| Crystal | Case | Theory | Remark | Lower limit of log10 of the uptake rate on Mo(110) over that on methylated SiO2 (250 °C) | Lower limit of log10 of the uptake rate on Mo(110) over that on methylated SiO2 (400 °C) | Lower limit of log10 of the uptake rate on Mo(110) over that on methylated SiO2 (550 °C) | Upper limit of log10 of the uptake rate on Mo(110) over that on methylated SiO2 (250 °C) | Upper limit of log10 of the uptake rate on Mo(110) over that on methylated SiO2 (400 °C) | Upper limit of log10 of the uptake rate on Mo(110) over that on methylated SiO2 (550 °C) |
|---|---|---|---|---|---|---|---|---|---|
| bare Mo(110) versus amorphous SiO2 with 4.1 Si-CH3 per nm² | initial uptake of MoOCl4 with no inhibitor, precursor at 10 Pa | transition-state theory on rev-vdW-DF2//r2SCAN+rVV10 (no better than guessing on published processes) | this method missed its lab check on sticking probabilities; first steps on ideal surfaces, not a film's selectivity; one patch of a glass that a learned potential made; the limits are for a further step that takes 1 s or no time; the slab may have a lower form; this approach missed its lab check on selectivity; uptake on Mo(110) may be too high | 13.2 | 11.1 | 9.7 | 18.4 | 15.2 | 14.8 |